Al6ZrTi2 in P6/mmm, #191 / MS0 / DOS within ~0.2 eV of EF 0.710 states/eV per atom
Au3Sr in R-3m, #166 / BEEF-vdW / DOS within ~0.2 eV of EF 0.294 states/eV per atom / average vF 7.860 10⁵ m/s
CrB-type CoY / GGA-PBEsol / DOS within ~0.2 eV of EF 0.963 states/eV per atom / average vF 1.734 10⁵ m/s
PbGe5Si2 in Pmm2, #25 / GGA-PBEsol / DOS within ~0.2 eV of EF 0.041 states/eV per atom / isotropic shear modulus μ (Hill approximation) 41.35 GPa / Hill Young's modulus EH 102.0 GPa / Poisson's ratio from the Hill-averaged bulk and shear moduli 0.234 / vL (polycrystal) 4.677 km s⁻¹ / aggregate shear-wave velocity VS 2.757 km s⁻¹
Sn2AuNi2 in P3m1, #156, at a pressure of 3 GPa / r²SCAN / DOS within ~0.2 eV of EF 0.372 states/eV per atom
Cu2CaSrSi2 in P4mm, #99, constrained to the SrCaIr2Si2 lattice / rev-vdW-DF2 / DOS within ~0.2 eV of EF 0.520 states/eV per atom
Al3Mg in I4/mmm, #139, constrained to the VAl3 lattice / GGA-PBEsol / DOS within ~0.2 eV of EF 0.343 states/eV per atom / average vF 12.71 10⁵ m/s
YAg5 in P4/mmm, #123 / HSE / DOS within ~0.2 eV of EF 0.325 states/eV per atom